Simulation summary

Crystal; Space group; System; Method; Remark; Result
rutile GeO2; -; Cr atom occupying a Ge lattice site (CrGe), charge +1, spin 1/2, about D2h symmetry, nucleus: Cr with 6 O at 1.84 to 1.88 Å, part of the defect and with the most spin; PBEsol on HSE06 geometries; not checked against measurements; eQV_zz/h at the ⁵³Cr nucleus -34.2 MHz
rutile TiO2; P42/mnm; Cr on Ti's site, charge +1, spin 1/2, about C1 symmetry, nucleus: Cr with 6 O at 1.62 to 2.25 Å, part of the defect and with the most spin; DFT-HSE06; not checked against measurements; "eQV_zz/h at the ⁵³Cr nucleus -41.0 MHz; quadrupolar asymmetry parameter ηQ 0.04"